DFT results

bare W(110), surface W atom (bonded to 10 W, and to Sn of the adsorbate; level with the adsorbate-free surface's top heavy atom) beside intact adsorbed Sn(NMe2)4, coverage 0.88 per nm² by PBEsol ΔSCF on r²SCAN+rVV10 geometries (remark: its lab check passed, but had no case like this; at best metastable, as a reacted form is lower) => core-level W 4f7/2 binding energy (from the Fermi level, calibrated to one measured line) 31.15 eV, core-level W 4f7/2 binding-energy shift (relative to the substrate's own line) -0.24 eV